First-principles data

[HISS] Sr2P (R-3m), (11-20) surface, 6.7 Å film: work function = 2.41 eV
[DFT-LDA] AgBC4N4 (silver tetracyanoborate) (P-43m), Cl_C center, 1 in every 12 substituted: net spin moment of the cell = 1 μB, largest spin moment on one atom = 0.314 μB
[MS-PBEl] Pb3Sn2HgTe6 (Pm), neutral Sn vacancy (site 1 of 2), 24-atom cell: density of states within about 0.4 eV of the Fermi level = 0.404 states/eV per atom
[rev-vdW-DF2] beta-lithium aluminium hydride: calculated band gap = 4.28 eV
[GGA-PBEsol] Fe3Al2Si3 (P-1), Sb_Si center (6-fold site), 1 in every 12 substituted: net spin moment of the cell = 0.991 μB, largest spin moment on one atom = 0.298 μB
[MVS] AuCuSn3(110) (P-1), thickness t = 7.6 Å: density of states within about 0.2 eV of the Fermi level = 0.301 states/eV per atom
[HISS+SOC] Sr4BiBr5(010) (C2/m), thickness t = 9.2 Å: calculated smallest direct gap = 1.227 eV
[r2SCAN meta-GGA] MgCN2 (magnesium cyanamide), (11-20) surface slab, with a thickness of about 8 Å: ionization energy = 5.50 eV
[r2SCAN+SOC] Co3Si (P63/mmc): density of states within about 0.4 eV of the Fermi level = 1.070 states/eV per atom
[optPBE-vdW] SrAgVTe3(010) (P21/m), thickness t = 8.4 Å (remark: doubtful: it includes the strain energy of another functional's geometry): surface energy = 0.53 J/m²
[optPBE-vdW] MnCo2Sn (Fm-3m), Fe_Co center, 1 in every 16 substituted (remark: doubtful: it includes the strain energy of another functional's geometry): substitution energy = 0.48 eV
[GGA-PBEsol] HfTiC2 (Pmmn): formation energy = -0.90 eV per atom
[r2SCAN meta-GGA] BaMg2FeH8 (P-3m1), Ga_Mg center, 1 in every 6 substituted: calculated widest gap near the Fermi level = 1.825 eV, calculated gap between filled and empty levels = 0.000 eV
[PET-MAD-S 1.6 (machine-learned potential)] Au2Ga2Sn(0001) (P63/mmc), thickness t = 12.8 Å: surface energy = 0.76 J/m²
[PBEsol+DMFT] VP4 (vanadium tetraphosphide), (001) surface slab, ~8 Å thick, outermost P replaced by Sb: largest lasting moment of a d shell in the paramagnet = 0.728 μB, largest instantaneous moment of a d shell = 2.004 μB, mass enhancement of the quasiparticles = 1.621
[HSE06 hybrid DFT] CaMnFeGe2(100) (I-4m2), thickness t = 3.9 Å (remark: doubtful: it includes the strain energy of another functional's geometry): surface energy = 1.11 J/m²
[r2SCAN+SOC] Sc2RuPd(110) (P4/mmm), thickness t = 4.6 Å: density of states within about 0.2 eV of the Fermi level = 0.482 states/eV per atom
[HSE06 hybrid DFT] titanium dioxide-II (Pbcn), Ba_Ti center, 1 in every 16 substituted (remark: doubtful: it includes the strain energy of another functional's geometry): substitution energy = 6.85 eV
[optB88-vdW] LiZrRhSn(110) (F-43m), thickness t = 6.8 Å (remark: doubtful: it includes the strain energy of another functional's geometry): surface energy = 1.57 J/m²
[DFT-LDA] beta-tungsten diphosphide, Li_W center, Li doping level: 12.5%: density of states within about 0.4 eV of the Fermi level = 0.257 states/eV per atom
[MS-B86bl] Y5RhPd4(110) (P4/mmm), thickness t = 9.8 Å: work function = 3.11 eV
[BEEF-vdW] K2Sr2STe2 (Immm): electron effective mass = 0.27 electron masses
[r2SCAN meta-GGA] PtAg15 (P-6m2): density of states within about 0.4 eV of the Fermi level = 0.284 states/eV per atom
[PET-OMat-S (machine-learned potential)] Ba3SrTiCoO8 (Amm2): shear modulus (Hill average) = 52.60 GPa, Young's modulus (Hill average) = 132.2 GPa, highest zone-centre vibration of the computed cell = 659.8 cm⁻¹, energy of mixing from Sr4TiCoO8 and Ba4TiCoO8 in the Cmmm structure = 13.25 meV/atom, Poisson's ratio (Hill average) = 0.257, longitudinal speed of sound in a polycrystal = 5.255 km/s